First-principles data

Within PBEsol on r²SCAN geometries, Na migration by the interstitial mechanism in Ta4N3 [I4/mmm] (vacancy-ordered rock-salt structure) (remark: not checked against measurements) is found to have an activation energy for migration within the (001) plane of 2.58 eV, a migration barrier in all three dimensions of 3.02 eV and a dissolution energy of Na at the rate-limiting saddle point (reference: bulk sodium) of 11.25 eV. Within PBEsol on r²SCAN geometries, Cr migration by the interstitial mechanism in TiAlN2 [I41/amd] (an ordered alloy) (remark: not checked against measurements) is found to have an E_m along [001] of 0.39 eV, a migration barrier in all three dimensions of 0.65 eV and a dissolution energy of Cr at the rate-limiting saddle point (reference: bulk chromium) of 8.55 eV.